Computed values

We ran r²SCAN on NaCaF4 (space group C2/m) and found that its hole effective mass along [10−1] is 0.46 mₑ, its b-axis hole effective mass is 10 mₑ and its effective hole mass 3° away from the [101] direction is 13 mₑ.

We ran r2SCAN + SOC on CoNiIr (space group Cmcm) and found that its magnetocrystalline anisotropy constant is 20.9 MJ/m³, its magnetic anisotropy energy (MAE) is 2.4 meV per magnetic atom, its anisotropy field Ba is 47 T, its magnetic hardness parameter κ is 4.62, its upper limit of the energy product is 245 kJ/m³ and its spin contribution to the magnetization is 1.11 T.